Computed values

PET-OMAD-S (machine-learned potential) predicts that BaBe₂N₂ (space group I4/mcm, tetragonal) (remark: without LO-TO splitting) has a highest optical phonon frequency at Γ of 1004 1/cm. PET-MAD-S 1.6 (machine-learned potential) predicts that lutetium sulfide (Lu₂S₃) (space group P2₁/m, monoclinic) has an average volume per atom of 24.2 Å^3/atom.